compound & system & experimental value & theory & result \\
\hline
NbHfSe2Te2 & two-dimensional (2D) nanosheet & - & AM05 & theoretical band gap Eg 0.00 eV \\
simple cubic bismuth & - & Bi (R-3m): shear modulus = 12 GPa, Young's modulus = 31.7 GPa (298 K); Bi (α-As type, R-3m): Poisson's ratio = 0.33 & PET-MAD-S 1.6 (machine-learned potential) & GH 23.25 GPa; E_Hill 59.81 GPa; stiffness matrix element C11 119.5 GPa; stiffness matrix element C12 10.27 GPa; stiffness matrix element C44 12.00 GPa; Poisson's ratio (Voigt–Reuss–Hill average) 0.286 \\